compound & symmetry & system & method & min. optical phonon freq. at Γ (imag. as negative) [1/cm] \\
\hline
AlGaCO & R3m & at 10 GPa & MACE-MPA-0 (machine-learned potential) & 127.5 \\
ordered Zr0.5Ti0.5Ge & #123 & - & vdW-DF-cx & 85.80 \\
InSbPAs & #25 & on the lattice of InGaPAs & PET-OMAD-S (machine-learned potential) & -63.54 \\
SbI3 & - & 2D sheet, +0.8% biaxial strain in its plane & PET-OMat-S (machine-learned potential) & 27.31 \\
AlInCdO4 & #160 & - & SevenNet-l3i5 (machine-learned potential) & 69.54 \\
Co2Nb & #227 & - & PBEsol & -78.74 \\
Na3TaS4 & I-43m & - & PET-OMat-S (machine-learned potential) & 47.96 \\
CdMgNF & #156 & - & PBEsol & 66.84 \\